Computed values

TiRhCu₄ (F4̄3m, #216), Hf-on-Ti substitution (Hf_Ti), 1 out of 4 | WC | average DOS within approximately ±0.4 eV of the Fermi level: 0.633 states/eV per atom